Computed values

Calculations on the gas-phase dissociative electron attachment e⁻ + (SiMe2O)3 → C6H17O3Si3 (SMILES [CH2][Si]1(C)O[Si](C)(C)O[Si](C)(C)O1) + H⁻ (parent molecule: hexamethylcyclotrisiloxane) with ωB97M-V//ωB97X-D3(BJ) (remark: not checked against measurements) yield a thermodynamic threshold (T = 0 K) of 3.58 eV. Calculations on the gas-phase dissociative electron attachment e⁻ + MoCp2Me2 → MoCpMe2 + Cp⁻ with ωB97M-V//ωB97X-D3(BJ) (remark: not checked against measurements; a ground state's spin is unsure) yield a thermodynamic threshold (T = 0 K) of 1.86 eV. Calculations on the gas-phase dissociative ionization e⁻ + BMe3(NH3) → BMe2(NH3)⁺ + CH3 + 2 e⁻ with B2GP-PLYP-D3(BJ)//ωB97X-D3(BJ) (remark: not checked against measurements) yield a thermodynamic threshold (T = 0 K) of 8.56 eV. Calculations on the gas-phase ion-pair formation e⁻ + S2Cl2 → SCl⁺ + SCl⁻ + e⁻ (parent molecule: disulfur dichloride) with CCSD(T)//ωB97X-D3(BJ) (remark: not checked against measurements) yield a thermodynamic threshold (T = 0 K) of 9.69 eV. With r2SCAN-D4//ωB97X-D3(BJ), we obtain for the gas-phase dissociative ionization e⁻ + Rh(cod) → Rh⁺ + cod + 2 e⁻ (cod: 1,5-cyclooctadiene) (remark: not checked against measurements; an atom's spin-orbit lowering may be too small) a thermodynamic threshold (T = 0 K) of 10.85 eV. With CCSD(T)//ωB97X-D3(BJ), we obtain for dissociative electron ionisation of an isolated CHBr<sub>3</sub> molecule giving neutral CHBr<sub>2</sub>, Br⁺ and 2 outgoing electrons a thermodynamic threshold (T = 0 K) of 14.20 eV. With r2SCAN-D4//ωB97X-D3(BJ), we obtain for the gas-phase electron-impact dissociative ionization e + WCl<sub>3</sub>(OH) → WCl<sub>2</sub>(OH)⁺ + Cl + 2e (remark: not checked against measurements; a ground state's spin is unsure) a thermodynamic threshold (T = 0 K) of 11.45 eV. With r2SCAN-D4//ωB97X-D3(BJ), we obtain for the gas-phase dissociative ionization e⁻ + GaMe2(OH) → GaMe(OH) + CH3⁺ + 2 e⁻ (remark: not checked against measurements) a thermodynamic threshold (T = 0 K) of 13.06 eV. With CCSD(T)//ωB97X-D3(BJ), we obtain for the gas-phase dissociative electron attachment e⁻ + SiMe(OSiH3) → SiMe + SiH3O⁻ (remark: not checked against measurements) a thermodynamic threshold (T = 0 K) of 2.19 eV. Calculations on the electron-impact fragmentation of RhF<sub>2</sub>Cl gas into the cation RhF<sub>2</sub>⁺ and the atomic anion Cl⁻ with PBE0-D3(BJ)//ωB97X-D3(BJ) (remark: not checked against measurements) yield a thermodynamic threshold (T = 0 K) of 9.26 eV. Calculations on the gas-phase dissociative electron attachment e⁻ + RuMe2 → RuMe + CH3⁻ with PBE0-D3(BJ)//ωB97X-D3(BJ) (remark: not checked against measurements) yield a thermodynamic threshold (T = 0 K) of 2.36 eV. Calculations on the gas-phase electron-impact dissociative ionization e + Mo(O)HCl → Mo(O)H⁺ + Cl + 2e with B2GP-PLYP-D3(BJ)//ωB97X-D3(BJ) (remark: not checked against measurements) yield a thermodynamic threshold (T = 0 K) of 12.51 eV. With B2GP-PLYP-D3(BJ)//ωB97X-D3(BJ), we obtain for the gas-phase dissociative ionization e⁻ + In(EtCp)Me → InMe + EtCp⁺ + 2 e⁻ (remark: not checked against measurements; a ground state's spin is unsure) a thermodynamic threshold (T = 0 K) of 9.03 eV. With ωB97M-V//ωB97X-D3(BJ), we obtain for electron-impact ion-pair formation from gas-phase HNiPr<sub>2</sub> giving rearranged (CH<sub>3</sub>)<sub>2</sub>CHNHCH(CH<sub>2</sub>)CH<sub>3</sub>⁺ and H⁻ (parent molecule: diisopropylamine) (remark: not checked against measurements) a thermodynamic threshold (T = 0 K) of 7.80 eV. Calculations on the gas-phase dissociative electron attachment e⁻ + Nb(NtBu)H2 → Nb(NtBu)H + H⁻ with r2SCAN-D4//ωB97X-D3(BJ) (remark: not checked against measurements) yield a thermodynamic threshold (T = 0 K) of 2.24 eV. With r2SCAN-D4//ωB97X-D3(BJ), we obtain for the gas-phase dissociative ionization e⁻ + AlMe2(SMe) → AlMe(SMe) + CH3⁺ + 2 e⁻ (remark: not checked against measurements) a thermodynamic threshold (T = 0 K) of 13.36 eV. With PBE0-D3(BJ)//ωB97X-D3(BJ), we obtain for the gas-phase ion-pair formation e⁻ + Ni(CO)2(OH2) → Ni(CO)2⁻ + H2O⁺ + e⁻ (remark: not checked against measurements; the double hybrid and the other functionals disagree) a thermodynamic threshold (T = 0 K) of 12.23 eV. Calculations on the ionizing electron–Ge(O)H<sub>2</sub> collision yielding a GeH<sub>2</sub> cation made of loosely bound fragments, neutral O and 2 free electrons in the gas phase with ωB97M-V//ωB97X-D3(BJ) (remark: not checked against measurements; unsure, as CCSD(T) disagrees) yield a thermodynamic threshold (T = 0 K) of 13.14 eV. Calculations on the gas-phase ion-pair formation e⁻ + ScCl3(CO) → ScCl2(CO)⁺ + Cl⁻ + e⁻ with CCSD(T)//ωB97X-D3(BJ) (remark: not checked against measurements) yield a thermodynamic threshold (T = 0 K) of 8.47 eV. Calculations on the gas-phase dissociative electron attachment e⁻ + SiF3(Me-amd) → SiF3⁻ + Me-amd (Me-amd: N,N'-dimethylacetamidinato) with PBE0-D3(BJ)//ωB97X-D3(BJ) (remark: not checked against measurements) yield a thermodynamic threshold (T = 0 K) of 2.28 eV. With r2SCAN-D4//ωB97X-D3(BJ), we obtain for the gas-phase ion-pair formation e⁻ + TiCl3(OtBu) → TiCl2(OtBu)⁺ + Cl⁻ + e⁻ (remark: not checked against measurements) a thermodynamic threshold (T = 0 K) of 8.32 eV. Calculations on the electron-impact fragmentation of GaF<sub>3</sub>(CO) gas into the cation GaF<sub>2</sub>(CO)⁺ and the atomic anion F⁻ with PBE0-D3(BJ)//ωB97X-D3(BJ) (remark: not checked against measurements) yield a thermodynamic threshold (T = 0 K) of 10.17 eV. Calculations on dissociative electron ionisation of an isolated FeI(CO)<sub>4</sub> molecule giving neutral Fe(CO)<sub>4</sub>, I⁺ and 2 outgoing electrons with B2GP-PLYP-D3(BJ)//ωB97X-D3(BJ) (remark: not checked against measurements; includes a large, rough spin-orbit shift; a ground state's spin is unsure; spin-contaminated) yield a thermodynamic threshold (T = 0 K) of 12.63 eV. Calculations on the gas-phase dissociative electron attachment e⁻ + CrF → Cr⁻ + F with PBE0-D3(BJ)//ωB97X-D3(BJ) (remark: not checked against measurements) yield a thermodynamic threshold (T = 0 K) of 4.44 eV.